Task: estimate the DFT (r2SCAN) result for TiN (space group Fm-3m) (under (111)[11-2] shear, all other stress components relaxed) (remark: past the first instability in r2SCAN).
Answer: distance between the Ti-N neighbours that the load stretches most (at 38.5% shear strain) 2.409 Å, distance between the Ti-N neighbours that the load stretches most (at 42% shear strain) 2.449 Å, distance between the Ti-N neighbours that the load stretches most (at 45.5% shear strain) 2.489 Å, distance between the Ti-N neighbours that the load stretches most (at 49% shear strain) 2.532 Å and distance between the Ti-N neighbours that the load stretches most (at 52.5% shear strain) 2.577 Å